Computed values

An O atom (bonded to 3 In and 1 Ga; 3.86 Å from the defect) at an O vacancy (charge 0; the missing O was bonded to 2 In, 1 Ga and 1 Zn; nearest metals Zn at 1.5 Å, In at 1.9 Å, Ga at 2.1 Å, In at 3.0 Å and Ga at 3.6 Å) in amorphous InGaZnO4 (cooled at 3 K/ps) was studied in HSE06 on r²SCAN geometries (remark: such values missed their lab check; a learned potential made the glass; includes a lasting rearrangement of the glass), where its electric quadrupole coupling constant C_Q of the O-17 nucleus equals -2.59 MHz.

Within r²SCAN+rVV10, wurtzite GaN with Lu on 33.3% of the cation sites ((0001) film at -3% biaxial strain, one quasi-random Ga32Lu16N48 cell) (remark: not checked against measurements) is found to have a kt² of 2.6 %.